Computed values

PrCo2B2C (space group I4/mmm) by DFT-r2SCAN → colour CIELAB (L*) 80, colour CIELAB (a*) -3, colour CIELAB (b*) 3, colour CIELAB (C*) 4